Compound  Space group  System  Functional  Remark  Result  measured
orthorhombic InI  Cmcm, orthorhombic  -  QSGW with the vertex  -  band gap by QSGW with the vertex 1.85 eV; least direct gap by QSGW with the vertex 1.96 eV  -
rhombohedral Pb26BeS27  R3m, rhombohedral  -  r2SCAN+rVV10  -  magnetic moment 0.00 μB per atom  -
Mg3Zn12GeF32  C2  -  HSE06  -  calculated band gap 4.71 eV  -
tetragonal WCrSn  I4/mmm, tetragonal  -  r2SCAN  -  volume 17.4 Å³ per atom  -
triclinic HgC12F23  P-1, triclinic  -  HSE06  -  calculated band gap 5.39 eV  -
rhombohedral Ti2Ta2Mo3Si2N10  R3m, rhombohedral  -  r2SCAN  -  magnetic moment 0.00 μB per atom  -
hexagonal Ta7Nb12N20  P63/mmc, hexagonal  -  r2SCAN  -  volume 10.9 Å³ per atom  -
monoclinic HgS8  C2, monoclinic  -  r2SCAN+rVV10  -  magnetic moment 0.00 μB per atom  -
cubic MnTi3N4(100) slab  Pm-3m, cubic  -  r2SCAN  -  surface energy 1.26 J/m²  -
Be2C  Fm-3m  -  r2SCAN+rVV10  -  formation energy -0.30 eV per atom  formation enthalpy = -0.405 eV/atom (cubic)
PbAl2O4  Cmcm  -  r2SCAN  without LO-TO splitting  highest zone-center phonon 940 cm⁻¹  -
ZnSnO2  Pnnm  -  r2SCAN  -  volume 17.7 Å³ per atom  -
monoclinic Ca3Y2SiS4  C2/m, monoclinic  neutral vacant S site  r2SCAN  -  change of the net moment by a vacancy 1.07 μB  -
tetragonal FeNi6Al  P4/mmm, tetragonal  -  r2SCAN  -  bulk modulus 206 GPa  -
Cs3KSn4P4  P63mc  (11-20) surface  r2SCAN  -  surface energy 0.39 J/m²  -
monoclinic La12PtBi6Se5  C2/m, monoclinic  -  r2SCAN+rVV10  -  formation energy -1.67 eV per atom  -
trigonal Ba2BiAlO6  P-3m1, trigonal  -  r2SCAN  -  bulk modulus 131 GPa  -
monoclinic Ba16CuAl6TaSb8S40  Cm, monoclinic  -  HSEsol  -  magnetic moment 0.00 μB per atom  -
orthorhombic Rb7BaSbTe3  Immm, orthorhombic  -  HSE06  -  calculated band gap 1.43 eV  -
cubic HfMo  Fd-3m, cubic  -  r2SCAN  -  formation energy 0.11 eV per atom  -
trigonal LiBiSeI2  P3c1, trigonal  -  r2SCAN+D4  -  magnetic moment 0.00 μB per atom  -
tetragonal SrRu2As2  I4/mmm, tetragonal  -  r2SCAN  -  mean surface energy of the equilibrium shape 1.13 J/m²; share of the equilibrium shape on its main form of face 25 %; flatness of the equilibrium shape 1.86; elongation of the equilibrium shape 1; sphericity of the equilibrium shape 0.90; formation energy of a 5 nm particle -0.583 eV per atom  -
rhombohedral CaTi4Ge3O12  R-3, rhombohedral  -  r2SCAN  -  formation energy -2.66 eV per atom  -
Ga7GeTcSi7O28  P1  -  r2SCAN  the magnetic order is undecided  magnetic moment 0.09 μB per atom  -
hexagonal B4As3P  P63mc, hexagonal  -  HSE06  -  calculated least direct gap 1.65 eV; calculated band gap with spin-orbit coupling 1.59 eV  -
trigonal Ge3TeSe2  P3m1, trigonal  -  r2SCAN+rVV10  -  density 5.74 g/cm³; energy above competing phases 56 meV/atom; cohesive energy 3.47 eV/atom  -
tetragonal Li6MgSiAs4  I-42m, tetragonal  -  r2SCAN  -  density 3.03 g/cm³; energy above competing phases 15 meV/atom; cohesive energy 3.00 eV/atom  -
triclinic Tl6SiCS7  P1, triclinic  spin-paired calculation  r2SCAN+rVV10  -  density 6.33 g/cm³; cohesive energy 3.61 eV/atom  -
monoclinic GaAlB2O6  C2/c, monoclinic  -  HSE06  -  calculated band gap 6.06 eV  -
δ′-LiAl3(111) slab  -  -  r2SCAN  -  surface energy 0.81 J/m²  -
Pd3PtAs8  P21/c  -  r2SCAN+rVV10  -  magnetic moment 0.00 μB per atom  -
hexagonal MgTaN2  P63/mmc, hexagonal  -  r2SCAN  -  formation energy -1.30 eV per atom  -